Computed values

1. ZnThN2 (P3m1): HSE06 theoretical band gap 2.66 eV
2. H2TeO4 (P21/c, monoclinic): HSE06 theoretical band gap 3.70 eV
3. CsRbSH2Se (Pm, monoclinic), (11-1)-oriented surface: r2SCAN+rVV10 γ_surf 0.20 J m⁻²
4. SnBe2SiP4 (I-4, tetragonal): r²SCAN ΔHf -0.36 eV per atom
5. TiNiRh2 (P42/mmc), (001) surface, no spin: r²SCAN γ_surf 2.56 J m⁻²
6. scandium iridium oxide ScIrO3 (R-3, rhombohedral): r²SCAN ΔHf -2.14 eV per atom
7. tungsten iridium silicide WIrSi (Pnma, orthorhombic), H_{i}: r²SCAN binding energy of an extra hydrogen atom to the host lattice -0.83 eV, partial atomic volume of a single added H atom 1.7 Å³, M_tot(host cell + one H atom) − M_tot(host cell) 1.46 μ_B
8. TlZr2ScC2S2 (R-3m, rhombohedral): r²SCAN mean atomic volume 17.4 Å³ per atom
9. Ba-Pd-Pt-In compound BaPdPtIn2 (P4/nmm, tetragonal): r²SCAN mean atomic volume 24.6 Å³ per atom
10. Sc-Ni-Ga compound Sc2Ni3Ga (P63/mmc, hexagonal): PBEsol calculated density 6.69 g/cm^3, formation energy ΔEcp relative to the most competing phases -18 meV atom⁻¹, DOS at the Fermi level 0.70 per eV per atom
11. calcium cadmium oxide Ca3Cd2O5 (Immm, orthorhombic), H_{i}: the study of a defect in DD-RSH-CAM (with r2SCAN+rVV10's lattice and size correction) DD-RSH-CAM defect formation energy of the +1 hydrogen interstitial at the valence band edge (relative to gaseous H2) -1.78 eV
12. nickel vanadium oxide NiV3O6 (R3, rhombohedral): r²SCAN ΔHf -2.37 eV per atom
13. NaTaSeS (P63mc): r2SCAN+rVV10 ΔHf -1.24 eV per atom
14. ThTe3O8 (Ia-3): HSE06 magnetic moment 0.00 μB per atom
15. cesium lead indium bromide Cs6Pb5InBr18 (P1, triclinic), (001)-oriented surface: r2SCAN+rVV10 γ_surf 0.20 J m⁻²
16. Al3HgAuPd3Ni (Amm2, orthorhombic): r²SCAN calculated density 10.65 g/cm^3, formation energy ΔEcp relative to the most competing phases 29 meV atom⁻¹, atomization energy per atom 4.13 eV per atom, DOS at the Fermi level 0.35 per eV per atom
17. barium ruthenium bismuth oxide Ba40RuBi16O15 (I4mm, tetragonal), (211)-oriented surface: r2SCAN+rVV10 γ_surf 0.53 J m⁻²
18. Sc5AsS4 (Immm, orthorhombic), (010)-oriented surface: r2SCAN+rVV10 γ_surf 0.83 J m⁻²
19. lithium molybdenum selenide LiMoSe2 (P-1, triclinic): HSE06+D3 magnetic moment 0.00 μB per atom
20. NaC2H (Pbcm, orthorhombic): r2SCAN+rVV10 ΔHf -0.09 eV per atom
21. ThSiO (Cmcm, orthorhombic), (021)-oriented surface: r²SCAN (remark: on (021), N next to Th, H to Si and Th) dissociation barrier of adsorbed NH3 (r2SCAN) 0.95 eV, ETS for NH3 dissociation in r2SCAN -0.04 eV, EFS(NH3 dissociation, adjacent fragments, r²SCAN) -0.53 eV
22. Co3Cu2Si (P21/m): r²SCAN (remark: the magnetic order is undecided) largest site-resolved magnetic moment 2.02 μ_B, magnetisation μ0M 0.80 T, magnitude of the spin polarization at the Fermi level 42 %, energetic preference for ferromagnetism over the lowest-lying alternative ordering 0.0 meV per magnetic atom
23. PbV2O7 (R-3c): r2SCAN+U calculated density 3.97 g/cm^3
24. zinc beryllium oxide ZnBe2O3 (Cmc21, orthorhombic): DD-RSH-CAM with spin-orbit coupling theoretical minimum direct energy gap less the fundamental gap with the dielectric-dependent range-separated hybrid DD-RSH-CAM 0.00 eV
25. Hf4CuAu3 (Pmm2): PBEsol mean atomic volume 18.1 Å³ per atom
26. Hf9Si8N16 (P31m), no spin: r²SCAN mean atomic volume 12.5 Å³ per atom
27. bcc Na: r²SCAN magnetic moment 0.00 μB per atom
28. molybdenum nitride Mo6N7 (P63mc, hexagonal): r²SCAN ΔHf -0.46 eV per atom
29. Y2Cu2O3HSeS (R3m, rhombohedral), (0001)-oriented surface: r2SCAN+D4 γ_surf 0.24 J m⁻²
30. HfGe2MoTe3O2F16 (P1, triclinic): r2SCAN+rVV10 magnetic moment 0.00 μB per atom
31. zinc beryllium selenide ZnBe3Se4 (I-42m, tetragonal), As_{Se}: the study of a defect (r2SCAN+rVV10, against HSE06's band edges, with one trapped carrier's self-interaction removed) mid-gap defect formation energy in the most favourable chemical-potential limit 0.44 eV
32. Nb-Pt-In-Ga compound Nb4Pt4In3Ga (P-43m, cubic): r2SCAN+rVV10 formation energy ΔEcp relative to the most competing phases 44 meV atom⁻¹